{"compound": "low-density non-crystalline InGaZnO₄ (mass density 5.53 g/cm³)", "system": "In atom (bonded to 6 O at 2.11 to 2.25 Å), quenched sample no. 7, free of defects", "method": "HSE06 on r²SCAN geometries", "remark": "such values missed their lab check, which had only other elements; a learned potential made the glass", "quadrupole coupling C_Q of ¹¹⁵In [MHz]": -119}
{"compound": "non-crystalline In–Ga–Zn oxide with [In]:[Ga]:[Zn] = 4:1:1", "system": "In atom (bonded to 5 O; 3.88 Å from the defect) at interstitial H (charge -1; as H on metal; nearest metals Zn at 1.7 Å, Ga at 1.7 Å, Zn at 2.3 Å, Zn at 2.7 Å and Ga at 3.1 Å)", "method": "HSE06 on r²SCAN geometries", "remark": "such values missed their lab check, which had only other elements; a learned potential made the glass; usually not the lowest form at this charge; the sign means little, as η is near 1", "quadrupole coupling C_Q of ¹¹⁵In [MHz]": 52}
{"compound": "amorphous In-Zn oxide (In:Zn = 1:2)", "system": "In atom (bonded to 5 O; 2.71 Å from the defect) at interstitial H (charge +1; as a hydroxyl; nearest metals Zn at 2.5 Å, In at 2.5 Å, In at 2.7 Å, In at 2.7 Å and In at 2.8 Å)", "method": "LAK on r²SCAN geometries", "remark": "such values missed their lab check, which had only other elements; a learned potential made the glass", "quadrupole coupling C_Q of ¹¹⁵In [MHz]": 210}
{"compound": "non-crystalline In–Ga–Zn oxide with [In]:[Ga]:[Zn] = 3:1:2", "system": "In atom (bonded to 5 O at 2.06 to 2.23 Å), quenched sample no. 3, free of defects", "method": "r²SCAN", "remark": "such values missed their lab check, which had only other elements; a learned potential made the glass", "quadrupole coupling C_Q of ¹¹⁵In [MHz]": 192, "field-gradient asymmetry η": 0.38}
{"compound": "non-crystalline In–Ga–Zn oxide with [In]:[Ga]:[Zn] = 2:1:3", "system": "In atom (bonded to 6 O; to 5 O without the defect; 3.23 Å from the defect) at interstitial H (charge +1; as a hydroxyl; nearest metals Zn at 2.4 Å, Zn at 2.4 Å, In at 2.7 Å, In at 2.8 Å and In at 2.8 Å)", "method": "r²SCAN", "remark": "such values missed their lab check, which had only other elements; a learned potential made the glass", "quadrupole coupling C_Q of ¹¹⁵In [MHz]": 252, "field-gradient asymmetry η": 0.42}
{"compound": "non-crystalline In–Ga–Zn oxide with [In]:[Ga]:[Zn] = 10:1:1", "system": "In atom (bonded to 5 O at 2.08 to 2.21 Å), quenched sample no. 1, free of defects", "method": "r²SCAN with semicore states", "remark": "such values missed their lab check, which had only other elements; a learned potential made the glass", "quadrupole coupling C_Q of ¹¹⁵In [MHz]": -226}
{"compound": "non-crystalline In–Ga–Zn oxide with [In]:[Ga]:[Zn] = 3:2:1", "system": "In atom (bonded to 5 O; to 6 O without the defect; 2.34 Å from the defect) at an O vacancy (charge +2; the missing O was bonded to 3 In and 1 Ga; nearest metals Ga at 2.1 Å, In at 2.3 Å, In at 2.4 Å, In at 2.8 Å and Zn at 2.9 Å)", "method": "LAK on r²SCAN geometries", "remark": "such values missed their lab check, which had only other elements; a learned potential made the glass; includes a lasting rearrangement of the glass", "quadrupole coupling C_Q of ¹¹⁵In [MHz]": 252}
{"compound": "non-crystalline In–Ga–Zn oxide with [In]:[Ga]:[Zn] = 5:1:6", "system": "In atom (bonded to 5 O; 3.93 Å from the defect) at an O vacancy holding two H (charge 0; as two H on metals; the missing O was bonded to 3 In; nearest metals In at 2.0 Å, In at 2.4 Å, In at 2.5 Å, In at 2.6 Å and In at 3.1 Å)", "method": "LAK on r²SCAN geometries", "remark": "such values missed their lab check, which had only other elements; a learned potential made the glass; includes a lasting rearrangement of the glass", "quadrupole coupling C_Q of ¹¹⁵In [MHz]": -82}
{"compound": "non-crystalline In–Ga–Zn oxide with [In]:[Ga]:[Zn] = 2:1:1", "system": "In atom (bonded to 5 O at 2.11 to 2.19 Å), quenched sample no. 3, free of defects", "method": "HSE06 on r²SCAN geometries", "remark": "such values missed their lab check, which had only other elements; a learned potential made the glass", "quadrupole coupling C_Q of ¹¹⁵In [MHz]": 273}
{"compound": "a-In-Ga-O (cation ratio In:Ga = 3:1)", "system": "In atom (bonded to 5 O; 3.66 Å from the defect) at an O vacancy holding one H (charge +1; as H on metal; the missing O was bonded to 1 In and 2 Ga; nearest metals Ga at 2.1 Å, In at 2.3 Å, Ga at 2.7 Å, Ga at 3.3 Å and In at 3.5 Å)", "method": "r²SCAN", "remark": "such values missed their lab check, which had only other elements; a learned potential made the glass", "quadrupole coupling C_Q of ¹¹⁵In [MHz]": 317, "field-gradient asymmetry η": 0.55}
{"compound": "a-In-Zn-O (cation ratio In:Zn = 5:1)", "system": "In atom (bonded to 6 O; 3.87 Å from the defect) at an O vacancy holding one H (charge +1; as H on metal; the missing O was bonded to 4 In; nearest metals In at 2.2 Å, In at 2.3 Å, In at 2.5 Å, In at 2.7 Å and Zn at 2.9 Å)", "method": "HSE06 on r²SCAN geometries", "remark": "such values missed their lab check, which had only other elements; a learned potential made the glass; the sign means little, as η is near 1", "quadrupole coupling C_Q of ¹¹⁵In [MHz]": -231}
{"compound": "non-crystalline In–Ga–Zn oxide with [In]:[Ga]:[Zn] = 2:2:1", "system": "In atom (neighbours O at 2.12, 2.13, 2.18, 2.20 and 2.34 Å; H at 1.86 Å; nearest metal In at 3.04 Å; 1.86 Å from the defect) at interstitial H (charge -1; as H on metal; nearest metals In at 1.9 Å, In at 2.0 Å, Ga at 2.6 Å, Ga at 3.1 Å and In at 3.1 Å)", "method": "LAK on r²SCAN geometries", "remark": "such values missed their lab check, which had only other elements; a learned potential made the glass; usually not the lowest form at this charge", "quadrupole coupling C_Q of ¹¹⁵In [MHz]": -119, "field-gradient asymmetry η": 0.36}
{"compound": "glassy In₂O₃", "system": "In atom (bonded to 5 O; to 6 O without the defect; 2.85 Å from the defect) at an O vacancy holding two H (charge +2; as one H on metal and a hydroxyl; the missing O was bonded to 4 In; nearest metals In at 2.1 Å, In at 2.5 Å, In at 2.8 Å, In at 2.9 Å and In at 3.5 Å)", "method": "LAK on r²SCAN geometries", "remark": "such values missed their lab check, which had only other elements; a learned potential made the glass", "quadrupole coupling C_Q of ¹¹⁵In [MHz]": 180}
{"compound": "non-crystalline In–Ga–Zn oxide with [In]:[Ga]:[Zn] = 2:1:2", "system": "In atom (bonded to 6 O at 2.11 to 2.28 Å), quenched sample no. 4, free of defects", "method": "HSE06 on r²SCAN geometries", "remark": "such values missed their lab check, which had only other elements; a learned potential made the glass", "quadrupole coupling C_Q of ¹¹⁵In [MHz]": 154}
{"compound": "amorphous In-Ga-Zn oxide (In:Ga:Zn = 3:1:1)", "system": "In atom (with a share of the trapped electrons; neighbours O at 2.15, 2.21, 2.27 and 2.28 Å; nearest metal In at 2.80 Å; 1.74 Å from the defect) at an O vacancy (charge 0; the missing O was bonded to 3 In; nearest metals In at 1.7 Å, In at 2.0 Å, In at 2.6 Å, Zn at 3.3 Å and In at 3.6 Å)", "method": "LAK on r²SCAN geometries", "remark": "such values missed their lab check, which had only other elements; a learned potential made the glass", "quadrupole coupling C_Q of ¹¹⁵In [MHz]": -195, "field-gradient asymmetry η": 0.42}
{"compound": "non-crystalline In–Ga–Zn oxide with [In]:[Ga]:[Zn] = 4:2:3", "system": "In atom (bonded to 5 O and 1 H; to 5 O without the defect; 1.92 Å from the defect) at interstitial H (charge -1; as H on metal; nearest metals Zn at 1.6 Å, In at 1.9 Å, In at 2.4 Å, In at 3.1 Å and In at 3.2 Å)", "method": "r²SCAN", "remark": "such values missed their lab check, which had only other elements; a learned potential made the glass; usually not the lowest form at this charge; includes a lasting rearrangement of the glass", "quadrupole coupling C_Q of ¹¹⁵In [MHz]": -59, "field-gradient asymmetry η": 0.44}